| compound | system | functional | remark | E$_{vac}$ − E$_{VBM}$ [eV] |
|---|---|---|---|---|
| antimony tritelluride (Sb$_2$Te$_3$) | ultrathin sheet, 2L, parallel, top-layer Te over bottom-layer Sb | PBE+D3(BJ) | - | 4.64 |
| tungsten(IV) sulfide (WS$_2$) | ultrathin sheet, bilayer, 180° twist, S on top of S | rev-vdW-DF2 | - | 5.75 |
| Sb$_2$SeTe$_2$ | ultrathin sheet, double layer, interlayer rotation 180°, Se at the Sb top site | PBE+D3 | doubtful | 4.25 |
| ZrSSe | ultrathin sheet, 2L, parallel, top-layer S over bottom-layer Zr | PBE+D3(BJ) | doubtful | 5.79 |
| GaInS$_2$ | ultrathin sheet, 2L, parallel, top-layer S over bottom-layer Ga | HSE06@PBE | doubtful | 6.18 |
| stannic selenide (SnSe$_2$) | ultrathin sheet, parallel-stacked bilayer with Se directly above non-interfacial Se | r2SCAN+D3(BJ) | - | 6.30 |
| cadmium dibromide (CdBr$_2$) | ultrathin sheet, bilayer, 180° twist, Br on top of Br | LDA | - | 7.23 |
| SnSSe | ultrathin sheet | r2SCAN+D3(BJ) | doubtful | 6.65 |
| BiSbSeTe$_2$ | ultrathin sheet, 2L, parallel, top-layer Te over bottom-layer Se | HSE06 | doubtful | 4.99 |
| SnSb$_2$Te$_4$ | ultrathin sheet | LDA | - | 5.26 |
| GeBrI | ultrathin sheet, 2L, parallel, top-layer I over bottom-layer Ge | LDA | doubtful | 6.68 |
| molybdenum(IV) sulfide (MoS$_2$) | ultrathin sheet, bilayer, 180° twist, S on top of S | PBE+D3(BJ) | - | 5.69 |